According to HSE06 ΔSCF, a Ge atom (bonded to 3 Si at 2.40 to 2.67 Å and 1 Ge at 2.52 Å; 2.1 Å from the defect's centre; 6.0 Å into the Si0.5Ge0.5 from the interface) at a Ge vacancy (charge -2; 4.9 Å into the Si0.5Ge0.5 from the interface) in a stack of Si<sub>0.5</sub>Ge<sub>0.5</sub> grown pseudomorphically on Si(001) (remark: atoms' shifts narrowly missed their lab check; one small model of the interface) has a core-level Ge 2p binding-energy shift (relative to the mean line inside the Si0.5Ge0.5 without the defect) of -0.91 eV.
At the r²SCAN ΔSCF level, In on Ge's site next to interstitial F in diamond-cubic Ge (space group Fd-3m) (at the measured lattice, charge 0, atom: Ge with 1 F at 1.85 Å and 3 Ge at 2.42 to 2.43 Å, 1.8 Å from the defect) (remark: such values missed their lab check; one k-point can split like atoms by about 0.3 eV) shows a core-level Ge 2p binding-energy shift (relative to the perfect crystal) of 0.67 eV, an initial-state part of the Ge 2p shift (relative to the perfect crystal) of 0.47 eV and a final-state (screening) part of the Ge 2p shift (relative to the perfect crystal) of 0.20 eV.